formula  symmetry  system  theory  remark  maximum local spin moment [μ_B]  experimental value
HfVO4  P21, monoclinic  FM ordering  PBE+U  -  1.045  -
VFeP2S6  C2, monoclinic  -1% (001) biaxial strain  HSE  -  3.444  -
FeNbO4  F222  -  r2SCAN+rVV10  -  3.987  -
K2SrMn2F8  R-3m, rhombohedral  -  PBE+U  -  4.620  -
In3MnF6  P4/mnc, tetragonal  -  PBE+U  -  4.600  -
CrN  I4/mmm  at 10 GPa  r²SCAN  -  2.501  CrN (phase not stated) at ambient pressure: ordered moment 2.36 μB (for Cr, 4.2 K, low-temperature distorted phase, neutron diffraction)
rhombohedral bismuth ferrite  -  pressure: 10 GPa  GGA-PBE  -  3.599  BiFeO3 (perovskite, R3c) at ambient pressure: ordered moment 3.7 μB (for Fe, neutron diffraction)
SrMnF4  I4/mcm, tetragonal  -  PBEsol+U  -  4.727  -
CdMnS2  Cm, monoclinic  -  LDA  -  4.469  -
RuNbO4  Cmmm, orthorhombic  -  HSEsol  -  0.725  -
MgMnGeO4  Pnma  -  r²SCAN  -  4.570  -
MnGe3Se3Te  P4/mmm, tetragonal  -  GGA-PBEsol  not the ground state  4.171  -